Simulation summary

A gain peak (mostly the symmetric N-C stretch of CH3 bonded to N) in the infrared difference spectrum (after less before, reacting groups only, field normal to the surface, 20 cm-1 line width) of the step SiMe3(NMe2) → SiMe3* + NMe2* on bare α-quartz SiO2(0001), closed by siloxane bridges (1.4 nm² cell) was studied in r2SCAN+rVV10 (remark: such values missed their lab check in r2SCAN+rVV10; the product may have lower forms), where its harmonic wavenumber equals 1020 cm-1.